Calculated properties

harmonic transition-state theory on r2SCAN+rVV10//rev-vdW-DF2 gives the dissociation of adsorbed CH₂CH₂I into adsorbed CH₂CHI and H on Pt(111) (remark: the same calculation in rev-vdW-DF2 missed its lab check on barriers) a log10 of the forward rate constant in s⁻¹ at 200 °C of 4.2, a log10 of the forward rate constant in s⁻¹ at 300 °C of 5.7, a log10 of the forward rate constant in s⁻¹ at 400 °C of 6.8 and a log10 kb (s⁻¹ per site, unit coverages) at 300 °C of 1.6. r2SCAN gives calcium-doped ZrO₂ in the polar Pca2_1 phase, Ca on 6.25% of cation sites with compensating V_O on 3.12% of O sites (lattice-matched to the polar phase's (001) plane under 0% biaxial strain, own minimum-energy orientation, cation disorder from a single Zr₃₀Ca₂O₆₂ SQS) (remark: not checked against measurements; the best-oriented polar phase is strongly distorted) a minimum pseudocubic lattice parameter of 5.101 angstrom, an intermediate axis length of the pseudocubic unit cell of 5.147 angstrom and a longest pseudocubic lattice parameter of 5.239 angstrom. DD-r2SCAN gives the (In_Si + Oᵢ) complex in Si (spin magnetic moments of 0 and 1 μB in charge states +1 and 0, respectively) (remark: such values missed their lab check) a Franck–Condon relaxation energy in charge state +1 after a vertical transition from charge state 0 of 0.18 eV, a dimensionless Huang–Rhys coupling constant S for the defect relaxing in charge state +1 from its charge 0 geometry of 12, an effective phonon energy ħΩ in charge state +1, along the +1/0 configuration coordinate of 15 meV, a Franck–Condon relaxation energy in charge state 0 after a vertical transition from charge state +1 of 0.29 eV, a dimensionless Huang–Rhys coupling constant S for the defect relaxing in charge state 0 from its charge +1 geometry of 16 and an effective phonon energy ħΩ in charge state 0, along the +1/0 configuration coordinate of 18 meV. DD-r2SCAN predicts that the (Na_Cd + V_Cd) complex in CdTe (most favourable atomic arrangement for each defect charge) (remark: the pair may not be bound; not checked against measurements) has a (−/3−) level relative to the valence band maximum of 1.16 eV, a pressure coefficient of the energy separation from the VBM up to the (-1/-3) level of -4 meV/GPa and a linear pressure coefficient of E_CBM − ε(-1/-3) of 88 meV/GPa. HSE06 gives Ti on Hf's site next to interstitial N in monoclinic HfO2 (P21/c) (charge 0, spin 1/2, about C1 symmetry, nucleus: O with 1 N at 1.32 Å, 1 Ti at 1.94 Å and 2 Hf at 2.54 to 2.81 Å, part of the defect, 1.32 Å from the atom with the most spin) (remark: this charge is never the stable one) a ¹⁷O A-tensor eigenvalue of smallest magnitude of 24.6 MHz, a principal component of A(¹⁷O) with the second-largest magnitude of 34.4 MHz, a largest-magnitude principal value of the ¹⁷O hyperfine tensor of -156 MHz and a core spin-polarisation contribution to A_iso(¹⁷O) of 54.2 MHz. r2SCAN gives a free-standing 1.07 nm thick (111) film of ScAl (Pm-3m) (11 atomic layers, both faces Al-terminated, 300 K, current along [1-21]) (remark: not checked against measurements) a Sharvin conductance per unit width of 4.76 G₀/nm, a ballistic conductance per unit area of 0.344 ×10¹⁵ S/m², a ballistic conductance per unit area normalised by its bulk value of 0.900 and a conductivity relative to bulk at the same constant relaxation time of 0.515. r2SCAN-D4/SMD//B3LYP-D4 gives Ge-H bond oxidation by aqueous ClO⁻ (SiGe cluster model Ge(SiH₃)₃-H) (one-step oxidation pathway at c_etchant = 1 M, model with 3 additional explicit H₂O) (remark: this method missed its lab check; the change with temperature is unreliable; B3LYP-D4 and ωB97M-V disagree, so the saddle may be misplaced; only the oxidant's O transfer was searched, and its Cl transfer may be much faster; ωB97M-V's barriers for Ge and SiGe are far above those from measured etch rates) a log₁₀(k_TST/s⁻¹) per bond (80 °C, [etchant] = 1 M) of 2.6. G0W0@ωB97X-D3(BJ)//ωB97X-D3(BJ) gives gaseous MoCpF (name: (cyclopentadienyl)fluoromolybdenum) (remark: not checked against measurements) an ionization energy of occupied level 13, counted from the highest, degenerate levels grouped of 14.5 eV, an ionization energy of occupied level 14, counted from the highest, degenerate levels grouped of 14.8 eV, an ionization energy of occupied level 15, counted from the highest, degenerate levels grouped of 18.1 eV, an ionization energy of occupied level 16, counted from the highest, degenerate levels grouped of 18.5 eV, an ionization energy of occupied level 17, counted from the highest, degenerate levels grouped of 23.1 eV and an ionization energy of occupied level 18, counted from the highest, degenerate levels grouped of 27.4 eV. r2SCAN gives Be diffusion by exchange with a vacancy in NbN (P6̄m2, no. 187) (substitutional on the N site, paired with V_N) (remark: not checked against measurements) a solute–vacancy binding energy (positive = attractive) of 0.46 eV. r2SCAN gives the 11 O atoms (those within 4 Å of the defect) at an O vacancy (charge 0; the missing O was bonded to 1 In, 1 Ga and 1 Zn; nearest metals Ga at 1.4 Å, Zn at 1.6 Å, In at 2.1 Å, Zn at 3.3 Å and Zn at 3.4 Å) in amorphous In-Ga-Zn-O (In:Ga:Zn = 5:1:3) (remark: not checked against measurements; a learned potential made the glass) an average defect-induced change in the initial-state O 1s binding energy of the same atoms of 0.01 eV. transition-state theory on HSE06-D3(BJ)//r2SCAN+rVV10 predicts that the etch step (*Ge)GeH(OH)2 + HF(g) + H2O(g) → *GeH + GeHF(OH)2(g) + H2O(g) (HF breaking the last Ge-Ge back bond, with H2O as the proton's relay) on H/Ge(111) at a coverage of one H on every top-layer Ge atom (simulation cell of 1.25 nm²) (remark: r2SCAN+rVV10 missed its lab check on barriers) has a base-10 logarithm of the first-order rate constant in s⁻¹ for reaction of the adsorbed reactant at 25 °C of -16.8, a base-10 logarithm of the first-order rate constant in s⁻¹ for reaction of the adsorbed reactant at 250 °C of -4.0 and a base-10 logarithm of the first-order rate constant in s⁻¹ for reaction of the adsorbed reactant at 600 °C of 2.8. optB88-vdW//rev-vdW-DF2 gives the decomposition of chemisorbed or physisorbed SiClI₃ to surface-bound SiI₃ and Cl on Co/Si-terminated CoSi₂(110) (remark: not checked against measurements) a ΔrE for separately adsorbed species of -1.05 eV. DD-RSH-CAM predicts that Sr on Al's site in InAl7N8 (Cm) (an ordered alloy, on the 2a site with 4 N neighbours at a mean 1.91 Å) (remark: a charge may not be stable; this method missed its lab check on levels) has a zero-phonon line (ZPL) for electron capture at q = 0 of 3.52 eV, a relaxation energy for electron capture in charge state 0 of 0.79 eV, an average vibrational quantum for electron capture by a centre of charge 0 of 67 meV, a lower-bound Huang-Rhys factor for capture of an electron by the defect with charge 0 of 11.8, a classical electron capture barrier ΔEb (initial charge 0) of 2.36 eV and an emission peak energy for radiative electron capture in charge state 0 of 2.73 eV. PBEsol on rescaled r2SCAN geometries predicts that an extra N atom in amorphous Al60Ti40 (in one cell, at the most stable site, with nearby atoms Ti 1.94, Ti 1.98, Ti 2.11, Ti 2.12, Ti 2.14 Å away, without zero-point energy) (remark: not checked against measurements; a learned potential made the glass) has an incorporation energy per atom at the most stable site (N₂ gas reference) of -3.07 eV. harmonic transition-state theory on optB88-vdW//rev-vdW-DF2 predicts that the reaction CH3Br* → CH3* + Br* on Si-terminated HfSi(210) (axes b < c < a) (remark: the same calculation in rev-vdW-DF2 missed its lab check on barriers) has a log10 of the forward rate constant in s⁻¹ at 200 °C of 7.0, a log10 of the forward rate constant in s⁻¹ at 300 °C of 7.9, a log10 of the forward rate constant in s⁻¹ at 400 °C of 8.6, a log10 kb (s⁻¹ per site, unit coverages) at 300 °C of -2.3 and a reactive sticking coefficient at 300 °C (log10) of -0.2. PBEsol on HSE06 geometries predicts that the (Al_Ga + B_Ga) complex in GaN (charge +1, spin 1/2, about Cs symmetry, nucleus: N with 1 Al at 1.89 Å and 3 Ga at 1.95 to 1.96 Å, 2.89 Å from the atom with the most spin) has an isotropic ¹⁴N hfcc of 3.10 MHz, a ¹⁴N anisotropic hyperfine constant b (A∥ = a + 2b) of 2.79 MHz, an e²Qq/h (¹⁴N) of -0.72 MHz and a Voronoi spin population of the atom of 0.051 electrons. binary-encounter-Bethe (BEB) theory on Hartree-Fock orbitals with an ωB97M-V threshold predicts that gaseous CrCp(NH2) (name: amido(cyclopentadienyl)chromium) (remark: not checked against measurements) has a ⟨σ_ion v⟩ for Maxwellian electrons at kT_e = 2 eV of 8.7e-16 m³/s, a ⟨σ_ion v⟩ for Maxwellian electrons at kT_e = 3 eV of 5.1e-15 m³/s, a ⟨σ_ion v⟩ for Maxwellian electrons at kT_e = 5 eV of 2.7e-14 m³/s and a ⟨σ_ion v⟩ for Maxwellian electrons at kT_e = 10 eV of 1.2e-13 m³/s. r2SCAN-D4//ωB97X-D3(BJ) predicts that the pre-reaction complex of the gas-phase protolysis Al(CH₃)₂(OH) + H₂O → Al(CH₃)(OH)₂ + CH₄ (spin singlet) (remark: not checked against measurements) has a relative enthalpy at 298 K (vs. separated reactants) of -75.8 kJ/mol. optB88-vdW//rev-vdW-DF2 predicts that Si₃H₈* + Br* → SiH₃SiH₂SiH₂* + HBr* on Mo₃Si(110) (Si termination, precovered with 7.4 Br per nm²) (in-plane cell area 1.35 nm²) (remark: the same calculation in rev-vdW-DF2 missed its lab check on clean surfaces' barriers; it may split as it lands; the barrier may be too high, as the path starts above the reactants' lowest state; the layer rearranges into a higher form than its reference, and a lower one may exist) has a barrier height from the separately adsorbed reactants of 2.37 eV. optB86b-vdW gives an antiparallel bilayer of boron phosphide in Ab Ac stacking (sites labeled bottom to top, uppercase for anions and lowercase for cations) (remark: not checked against measurements) an energy relative to Ab Ba stacking of -11.51 meV per unit cell and a d_int (distance between the layers' facing atomic planes) of 3.842 angstrom. DD-r2SCAN predicts that a vacancy of O next to interstitial H in HfZrO4 (Pc) (on the O site with 1 Hf + 2 Zr neighbours at a mean 2.11 Å, net spin 0 μB at charge +1 and 1 μB at charge 0) (remark: one charge is never the lowest (negative U)) has a generalized coordinate change ΔQ, charge states +1/0 of 2.23 amu^½ Å and a maximum ionic displacement between the +1 and 0 charge states of 0.18 angstrom. HISS predicts that substitutional Al on a threefold-coordinated C site with three Si neighbors near the 4H-SiC/SiO₂ interface (polar faces) (depth 0.9 Å in the 4H-SiC, SiO₂ on C-face (0001̄), interface 2) (remark: one site in one model; its depth differs with its charge; the same calculation in HSE06 missed its lab check) has a (0/-1) charge transition level above the VBM of 4H-SiC of 3.04 eV. r2SCAN predicts that the (C_O + V_O) complex in β-Ga₂O₃ (3-fold Ga-coordinated O site (mean distance 1.91 Å) and 4-fold Ga-coordinated O site (mean distance 2.01 Å), total magnetic moment 1 μB for q = +1 and 0 μB for q = 0, metastable configuration for q = 0) (remark: one charge is never the lowest (negative U); a lower electronic state was found; such energies were too low in their lab check) has a vertical photoionization energy for electron emission from charge state 0 of 1.55 eV. HSE06 predicts that Cr on Mo's site beside an adatom of H in free-standing monolayer 2H-MoTe2 (remark: the same atoms are lower as another defect; not checked against measurements) has a binding energy Eb (neutral defects, positive means attraction) of 0.80 eV.